Computed values

We ran r²SCAN on orthorhombic PbSr3O4 (Amm2) (under biaxial strain of +3% in the (100) plane) and found that its longest distance from Pb to its first shell of neighbours is 3.087 Å and its strain normal to the (100) plane is -1.635 %. When orthorhombic Hf2PbSrO6 (Imm2) (uniaxial [001] strain of -1%) is calculated with r²SCAN, the longest distance from Pb to its first shell of neighbours is 2.613 Å and the mean transverse strain is 0.305 %. When PbCdSn2Se4 (C2/m) (-1.5% biaxial strain in the (010) plane) is calculated with HSE, the longest distance from Pb to its first shell of neighbours is 3.051 Å and the strain normal to the (010) plane is 1.279 %. We ran r²SCAN+rVV10 on orthorhombic CdPb3SSe3 (Imm2) (under biaxial strain of +0.5% in the (001) plane) and found that its longest distance from Pb to its first shell of neighbours is 3.051 Å and its strain normal to the (001) plane is -0.256 %.